crystal  functional  remark  result
the reaction SiN* → N* + Si* on Si-terminated tetragonal WSi2(112)  harmonic transition-state theory on rev-vdW-DF2  this method missed its lab check on barriers; the surface itself rearranges; the saddle has no imaginary mode on a rigid slab  log10 of the forward rate coefficient in s⁻¹ at 200 °C 7.5; log10 of the forward rate coefficient in s⁻¹ at 300 °C 8.4; log10 of the forward rate coefficient in s⁻¹ at 400 °C 9.1
the gas-phase dissociative ionization e⁻ + BHI → BI + H⁺ + 2 e⁻  B2GP-PLYP-D3(BJ)//ωB97X-D3(BJ)  not checked against measurements  minimum energy thermochemically required for the reaction at 0 K 16.56 eV